Computed values

r²SCAN run on orthorhombic intermetallic Nb3V2Ru3 (#38) finished: theoretical density = 9.390 g/cm3, average nearest-neighbor distance = 2.661 angstrom, a-axis length = 4.398 angstrom, b-axis length = 8.818 angstrom, lattice constant c = 6.236 angstrom, average bond length from V to its 8 closest atoms = 2.689 angstrom
GGA-PBEsol run on cubic YLuF6 (yttrium lutetium fluoride) (#225) finished: theoretical density = 3.950 g/cm3, average nearest-neighbor distance = 2.138 angstrom, a-axis length = 8.597 angstrom, average bond length from Lu to its 6 closest atoms = 2.134 angstrom, average bond length from Y to its 6 closest atoms = 2.164 angstrom
r²SCAN run on rhombohedral TiV3O6 (titanium vanadium oxide) (#146) finished: theoretical density = 4.814 g/cm3, average nearest-neighbor distance = 1.968 angstrom, a-axis length = 5.021 angstrom, lattice constant c = 14.06 angstrom, average bond length from V to its 6 closest atoms = 2.042 angstrom, average bond length from Ti to its 6 closest atoms = 2.008 angstrom
r²SCAN run on cubic intermetallic W3Pd (#223) finished: theoretical density = 17.45 g/cm3, average nearest-neighbor distance = 2.575 angstrom, a-axis length = 5.003 angstrom, average bond length from Pd to its 12 closest atoms = 2.797 angstrom
HSE run on monoclinic CuNaP6O16 (#12) finished: theoretical density = 2.984 g/cm3, average nearest-neighbor distance = 1.568 angstrom, a-axis length = 16.82 angstrom, b-axis length = 4.828 angstrom, lattice constant c = 7.661 angstrom, ∠(a, c) of the conventional cell = 109.0 °
r²SCAN run on triclinic intermetallic NiAl6 (#2) finished: theoretical density = 3.453 g/cm3, average nearest-neighbor distance = 2.547 angstrom, average bond length from Ni to its 10 closest atoms = 2.527 angstrom
r²SCAN run on orthorhombic LaY5Sn3N2 (lanthanum yttrium tin nitride) (#44) finished: theoretical density = 5.666 g/cm3, average nearest-neighbor distance = 2.564 angstrom, a-axis length = 4.747 angstrom, b-axis length = 4.757 angstrom, lattice constant c = 25.12 angstrom, avg. NN distance (La) = 2.450 angstrom
r²SCAN run on Sr2NiSbO6 (Fm-3m) finished: theoretical density = 6.251 g/cm3, average nearest-neighbor distance = 2.105 angstrom, a-axis length = 7.830 angstrom, average bond length from Sr to its 12 closest atoms = 2.768 angstrom
GGA-PBEsol run on orthorhombic Mn2SiGe3 (#38) (remark: not the ground state) finished: theoretical density = 7.615 g/cm3, average nearest-neighbor distance = 2.494 angstrom, a-axis length = 4.487 angstrom, b-axis length = 4.489 angstrom, lattice constant c = 7.705 angstrom, average bond length from Si to its 10 closest atoms = 2.582 angstrom
GGA-PBEsol run on V2Fe3S4 (Cm) finished: theoretical density = 5.677 g/cm3, average nearest-neighbor distance = 2.230 angstrom, a-axis length = 12.00 angstrom, b-axis length = 3.228 angstrom, lattice constant c = 8.379 angstrom, ∠(a, c) of the conventional cell = 134.2 °
r2SCAN+rVV10 run on monoclinic Bi2Sc2Se4TeS (#12) finished: theoretical density = 5.988 g/cm3, average nearest-neighbor distance = 2.746 angstrom, a-axis length = 19.36 angstrom, b-axis length = 4.028 angstrom, lattice constant c = 7.038 angstrom, ∠(a, c) of the conventional cell = 96.38 °
r²SCAN run on triclinic InAlGa10Sb8As4 (#1) finished: theoretical density = 5.368 g/cm3, average nearest-neighbor distance = 2.551 angstrom, a-axis length = 8.521 angstrom, b-axis length = 9.496 angstrom, lattice constant c = 9.520 angstrom, average bond length from Al to its 4 closest atoms = 2.605 angstrom
r²SCAN run on tetragonal intermetallic ReW2Ni12 (#87) finished: theoretical density = 12.34 g/cm3, average nearest-neighbor distance = 2.499 angstrom, a-axis length = 5.662 angstrom, lattice constant c = 10.56 angstrom, average bond length from Re to its 12 closest atoms = 2.508 angstrom, average bond length from W to its 12 closest atoms = 2.523 angstrom
r²SCAN run on monoclinic Sr2Pd4BiSb (strontium palladium bismuth antimonide) (#15) finished: theoretical density = 7.996 g/cm3, average nearest-neighbor distance = 2.804 angstrom, a-axis length = 9.478 angstrom, b-axis length = 11.39 angstrom, lattice constant c = 8.589 angstrom, ∠(a, c) of the conventional cell = 123.5 °
r²SCAN run on orthorhombic Ti3Ta2NbGe4 (titanium tantalum niobium germanide) (#38) finished: theoretical density = 9.124 g/cm3, average nearest-neighbor distance = 2.576 angstrom, a-axis length = 3.497 angstrom, b-axis length = 9.584 angstrom, lattice constant c = 9.656 angstrom, average bond length from Ta to its 4 closest atoms = 2.663 angstrom
GGA-PBEsol run on monoclinic RuFeCa2Ba4Se12 (#12) finished: theoretical density = 5.350 g/cm3, average nearest-neighbor distance = 2.707 angstrom, a-axis length = 9.500 angstrom, b-axis length = 11.93 angstrom, lattice constant c = 9.497 angstrom, ∠(a, c) of the conventional cell = 90.07 °